Calculations on an iridium atom occupying an osmium lattice site in AlOs (Pm-3m, cubic) with RPBE on r2SCAN geometries (remark: not checked against measurements) yield a solution energy (against bulk Ir and bulk Os) of -1.23 eV.
Calculations on an O atom (neighbours Zn at 1.94 Å (which has 4 O), Zn at 2.01 Å (4 O), Zn at 2.02 Å (4 O), Zn at 2.03 Å (4 O)) in amorphous Ga-Zn oxide (Ga:Zn = 1:5) (defect-free, quenched sample 4, 1 eV broadening, energy scale calibrated to ZnO's measured peak) with LAK with a full core hole on r2SCAN geometries (remark: such values missed their lab check; a learned potential made the glass) yield an onset of the O K-edge absorption (where the cross-section reaches 0.25 Mb) of 531.61 eV, a centroid of the O K-edge absorption (over 528 to 548 eV) of 538.73 eV, a peak energy of the O K-edge absorption (1st of 4 peaks) of 533.5 eV, a peak energy of the O K-edge absorption (2nd of 4 peaks) of 538.7 eV, a peak energy of the O K-edge absorption (3rd of 4 peaks) of 542.3 eV and a peak energy of the O K-edge absorption (4th of 4 peaks) of 547.2 eV.
With rev-vdW-DF2, we obtain for subsurface nitrogen occupying an interstitial position in Si-terminated IrSi(011) (axes b < a < c, the most weakly bound atom of an adsorbed layer of 5.1 N atoms/nm² (4 per cell), with the others left on the surface, most stable site up to 2.15 Å deep) (remark: the layer reconstructs the surface, and other reconstructions may be lower; a whole plane shifted sideways, so it may depend on the slab's size; metastable, as a structure with another adatom moved lies lower) a height of N above the clean surface's top atoms of -2.54 Å, a distance from N to the nearest Si of 1.72 Å, a distance from N to the nearest Ir of 1.98 Å, a distance from N to the nearest other N of the layer of 2.78 Å and a Bader charge of N of -1.27 e.
With r2SCAN+rVV10, we obtain for the band of the twist of NH2 bonded to two Si (mixed with the Mo-N stretch of N bonded to Mo and Si; one mode per cell) at the reacting site after the step N-MoF5* + NH3 → N-MoF4(NH2)* + HF (earlier: MoF6 binds at N-H and loses F as HF; one surface proton had also moved) on β-Si3N4(0001) with surface densities of 6.0 nm⁻² for NH2 and 6.0 nm⁻² for NH (1.5 nm² cell) (remark: the product may have lower forms) a share of the named motion in the band of 60 %.
Calculations on the aqueous-phase deprotonation step [Ce(C10H13N2O8)(H2O)2] → [Ce(C10H12N2O8)(H2O)2]⁻ + H⁺ (ligand, in any protonation state: ethylenediaminetetraacetate) with PBE0-D3(BJ)/SMD//B3LYP-D4 with no outer waters and a literature proton hydration energy (remark: the same calculation in ωB97M-V/SMD missed its lab check; the method's mean absolute error on like measurements is 4.1 log units) yield a pKa at 25 °C of 2.7.
Calculations on the etch step CF3I(g) → CF3 (on 1 O and 2 Sr) + I (on 2 Sr), with the surface's Ti-O, Sr-O and Sr-O parted (CF3I breaking its C-I bond) on clean tetragonal SrTiO3(001) with SrO as the outermost layer (1.21 nm² cell) with ωB97M-V//r2SCAN+rVV10 (remark: not checked against measurements) yield an adsorption energy before reaction (negative if bound) of -0.80 eV and a reaction energy (from the separated reactants to the product) of -3.76 eV.
With r²SCAN, we obtain for hexagonal SiC (4H, P6₃mc) with 1.3×10²¹ O atoms/cm³ occupying 2.78% of the C positions (periodic array of neutral dopants, site beside 4 Si (quasi-cubic), at the undoped r2SCAN lattice, site symmetry m) (remark: not checked against measurements; another form is close in energy, and other methods may prefer it) a mean nearest-neighbor distance of O of 2.034 Å, a shortest nearest-neighbor distance of O of 1.676 Å, a longest nearest-neighbor distance of O of 2.389 Å, a displacement of O from the lattice site of 0.70 Å, a mean nearest-neighbor distance of the replaced atom in the undoped host of 1.887 Å and a mean linear lattice strain if the cell were freed of 0.131 %.
With LAK ΔSCF on r2SCAN geometries, we obtain for an O atom (neighbours Ga at 1.85 Å (which has 4 O), Zn at 1.99 Å (4 O), Zn at 2.00 Å (4 O), In at 2.44 Å (5 O); 1.94 Å from the defect) at an O vacancy (charge +2; the missing O was bonded to 1 In and 2 Zn; nearest metals Zn at 2.0 Å, In at 2.2 Å, Zn at 2.4 Å, Ga at 2.7 Å and Ga at 2.7 Å) in non-crystalline InGaZnO4 (remark: not checked against measurements; a learned potential made the glass; without the cell's charged background, about 0.2 eV higher per unit of positive charge) a core-level O 1s binding-energy shift (relative to its element's mean in the defect-free film) of 0.63 eV.
Calculations on interstitial H paired with Ni substituting for Cu in Cu (Fm-3m, cubic) (108-site supercell, 3.14 Å apart, sharing 3 host neighbours, H beside 6 Cu) with r²SCAN yield a shortest H-Cu distance of 1.81 Å.
Calculations on the 9 non-hydroxyl O atoms (those within 4 Å of the defect) at interstitial H (charge -1; as a hydroxyl; nearest metals Zn at 2.5 Å, In at 2.7 Å, In at 2.8 Å, In at 3.0 Å and Zn at 3.1 Å) in a-InGaZnO (In:Ga:Zn = 2:1:2) with r²SCAN (remark: not checked against measurements; a learned potential made the glass; metals trap two of the electrons, and in HSE06 such forms are almost never as stable as charge +1; includes a lasting rearrangement of the glass; without the cell's charged background, about 0.2 eV higher per unit of positive charge) yield a mean initial-state O 1s binding-energy shift (relative to the same atoms without the defect) of -0.16 eV.
With HSE06 on r2SCAN geometries, we obtain for an O atom (bonded to 2 In and 2 Zn; 3.63 Å from the defect) at an O vacancy (charge +2; the missing O was bonded to 3 In and 1 Zn; nearest metals In at 2.0 Å, Zn at 2.3 Å, In at 2.4 Å, In at 2.7 Å and In at 3.5 Å) in In-Zn-O in the amorphous phase (In:Zn at. ratio 1:3) (remark: such values missed their lab check; a learned potential made the glass; includes a lasting rearrangement of the glass) a quadrupole coupling C_Q of ¹⁷O of 1.44 MHz.
With B3LYP-D4/C-PCM, we obtain for the cleavage of the Hf-O bond in Hf(OH)3-OSi(OH)3 (a model cluster for Hf silicate) by aqueous HF (3 further explicit waters, etchant at 1 mol/L, a path on which the metal first binds the new group) (remark: this method missed its lab check; the metal has fewer neighbors than in many solids, so may react far more easily than its film; the metal may hold too few waters; ωB97M-V's barriers on metals are below measured ones; forms with a further bridge, which can be much lower, were left out) a Gibbs energy rise at 25 °C (between the two points that set ωB97M-V's barrier) of 69.2 kJ/mol.
Calculations on the carbon-hydrogen pair (C(O)–H(i)) in ordered Hf0.5Zr0.5O2 (Pc, monoclinic) (on the O site with 2 Hf + 2 Zr neighbours at a mean 2.19 Å, net spin 1 μB at charge -2 and 0 μB at charge -3, in a metastable form at charge -2) with HSE (remark: one charge is never the lowest (negative U); the host also self-traps holes; such values missed their lab check) yield an emission width at 0 K (hole capture at charge -3) of 0.49 eV.
With ωB97X-D3(BJ), we obtain for the gas-phase reaction HfCp2Cl2 + SiH(OSiH3)3 → HfHCpCl2 + Si(OSiH3)3(cyclo[CHCHCHCHCH]) (second reactant: a molecular model of a hydride; surface modeled: silica) a Hf-H distance (new bond in the first product) of 1.83 Å, a Hf-H Mayer bond order (new bond in the first product) of 0.97, a Hirshfeld charge on the Hf in the first product of 0.54 e, a Si-C distance (new bond in the second product) of 1.87 Å, a Si-C Mayer bond order (new bond in the second product) of 0.98 and a Hirshfeld charge on the Si at the reaction site in the second product of 0.56 e.
Calculations on the reaction SiF3N(CH3)2* → SiF2N(CH3)2* + F* on Co/Si-terminated CoSi2(110) with optB88-vdW//rev-vdW-DF2 (remark: the same calculation in rev-vdW-DF2 missed its lab check; the saddle is mainly another motion than the bond's breaking) yield an activation barrier from the adsorbed reactant of 0.63 eV and an energy of the transition state relative to the gas-phase reactant of -0.06 eV.
With optB88-vdW//rev-vdW-DF2, we obtain for the fragmentation of adsorbed Mo(C6H6) into one Mo adatom and adsorbed C6H6 on Mo(321) already carrying 16.2 O adatoms per square nanometer (1.11 nm² cell) (remark: this method puts whole depositions too far uphill; an adsorbed state may be short-lived) a reaction energy (each species adsorbed separately) of 1.79 eV.